First-principles data

With r2SCAN+rVV10, we obtain for TlCuPaTe4 [P21/m] a volume of 29.7 Å³ per atom.
Calculations on Ga<sub>4</sub>La<sub>2</sub>Ni<sub>3</sub>Pt [P-4m2] with DFT-r2SCAN yield a field gradient Vzz (La) of 2.73 ×10²¹ V/m², a field gradient's asymmetry (La) of 0.36, a quadrupole coupling size (La) of 13.6 MHz and a highest NQR line (La) of 2.88 MHz.